DFT results

| formula | space group | case | functional | remark | result |
|---|---|---|---|---|---|
| cassiterite (SnO$_{2}$) | - | Ta on the Sn site (TaSn) | DD-RSH-CAM + a hydrogenic model with r2SCAN's band mass | spin-orbit coupling matters here, and is left out; less sure for a partly filled d or f shell; the host's gap may be too wide; this method missed its lab check | (1+/0) thermodynamic transition level above the valence band edge 4.12 eV; donor ionization energy (1+/0) 0.03 eV |
| P on Se's site in free-standing monolayer 2H-WSe2 | - | - | dielectric-dependent range-separated hybrid r2SCAN | such values missed their lab check | acceptor ionization energy (0/1-) 0.86 eV; (0/1-) thermodynamic transition level below the conduction band edge 1.71 eV; CTL (0/-1) w.r.t. vacuum -4.90 eV |
| 4H-SiC | - | Na on the C site (NaC), Wyckoff 2b site, 4-fold coordinated by Si, mean neighbour distance 1.88 Å | G₀W₀@r2SCAN + r2SCAN relaxation energies | a lower state may be missing; the host's gap may be too narrow; not converged with the cell's size; not checked against measurements | (2+/1+) thermodynamic transition level above the valence band edge 1.67 eV |
| α-AlF$_{3}$ | No. 167 | Si on the Al site (SiAl) | r2SCAN with HSE06 band edges | the host's gap may be too narrow; this method missed its lab check | (1+/1-) thermodynamic transition level above the valence band edge 8.80 eV; (1+/1-) thermodynamic transition level below the conduction band edge 1.72 eV |
| rutile MgF2 | P42/mnm | N on F's site | HSE06 hybrid DFT | the host's gap may be too narrow | acceptor ionization energy (0/1-) 6.20 eV; (0/1-) thermodynamic transition level below the conduction band edge 3.26 eV; (1-/2-) thermodynamic transition level above the valence band edge 8.30 eV; (1-/2-) thermodynamic transition level below the conduction band edge 1.17 eV |
| A-La$_{2}$O$_{3}$ | - | vacancy on the O sublattice (VO), ground-state configuration in each charge state | DD-r2SCAN | not checked against measurements | (1+/0) thermodynamic transition level above the valence band edge 4.68 eV; shift per unit pressure of the (+1/0) defect level measured from the valence band edge, E$_{T}$ − E$_{V}$ 17 meV/GPa; ∂(E$_{CBM}$ − ε(+1/0))/∂P -14 meV/GPa |
| θ-Al$_{2}$O$_{3}$ | - | vacancy on the Al sublattice complexed with N on the O site (VAl–NO), ground-state configuration in each charge state | HSE06 hybrid DFT | not checked against measurements | (1+/0) thermodynamic transition level above the valence band edge 2.45 eV; shift per unit pressure of the (+1/0) defect level measured from the valence band edge, E$_{T}$ − E$_{V}$ 5 meV/GPa; ∂(E$_{CBM}$ − ε(+1/0))/∂P 40 meV/GPa |
| β-Si$_{3}$N$_{4}$ | - | P on the Si site (PSi), spin-polarized, total moment 1 μB at charge state -2 and 0 μB at charge state -3 | HSE06 hybrid DFT | it has rearranged away from the named sites; one charge is never the lowest (negative U) | (2-/3-) thermodynamic transition level above the valence band edge 4.68 eV; (2-/3-) thermodynamic transition level below the conduction band edge 1.09 eV |